First-principles data

an isolated Ir adatom at an Ru-alloyed A-type step edge on Ir(111) (Ru in alternate edge sites) was studied in transition-state theory on r2SCAN+rVV10 with PBEsol's prefactor (remark: this method missed its lab check on barriers; the slab's magnetism may be an artefact; the added element's arrangement is assumed; the prefactor is assumed, and may be tenfold off), where its step-down rate per path via exchange with a step-edge atom at 25 °C equals 1.9e+09 s⁻¹.
Mn/Al(100), single adatom at a close-packed step was studied in transition-state theory on RPBE with r2SCAN+rVV10's prefactor (remark: the same calculation in r2SCAN+rVV10 missed its lab check on barriers; the adatom is metastable, as it's lower once it enters or rearranges the surface; the prefactor is assumed, and may be tenfold off), where its step-down rate per path via exchange with a step-edge atom at 25 °C equals 3.6e+09 s⁻¹, its step-down rate per path via exchange with a step-edge atom at 100 °C equals 1.5e+10 s⁻¹, its step-down rate per path via exchange with a step-edge atom at 250 °C equals 7.8e+10 s⁻¹ and its step-down rate per path via exchange with a step-edge atom at 400 °C equals 1.9e+11 s⁻¹.
Within transition-state theory on RPBE with PBEsol's prefactor, a single W adatom at a close-packed step of Ta(110) (remark: the same calculation in r2SCAN+rVV10 missed its lab check on barriers; the prefactor is assumed, and may be tenfold off) is found to have a step-down rate per path via exchange with a step-edge atom at 25 °C of 4.1e+06 s⁻¹, a step-down rate per path via exchange with a step-edge atom at 100 °C of 5.7e+07 s⁻¹, a step-down rate per path via exchange with a step-edge atom at 250 °C of 1.1e+09 s⁻¹ and a step-down rate per path via exchange with a step-edge atom at 400 °C of 6e+09 s⁻¹.
In/Ni(100), single adatom at a close-packed step was studied in transition-state theory on r2SCAN+rVV10 with RPBE's prefactor (remark: this method missed its lab check on barriers; the prefactor is assumed, and may be tenfold off), where its step-down rate per path via exchange with a step-edge atom at 25 °C equals 5.7e-05 s⁻¹, its step-down rate per path via exchange with a step-edge atom at 100 °C equals 0.12 s⁻¹, its step-down rate per path via exchange with a step-edge atom at 250 °C equals 730 s⁻¹ and its step-down rate per path via exchange with a step-edge atom at 400 °C equals 91000 s⁻¹.